Simulation summary

r2SCAN predicts that ZrTiN2 (space group P4/mmm) (1 + 1 superlattice) has an average volume per atom of 10.9 A^3/atom.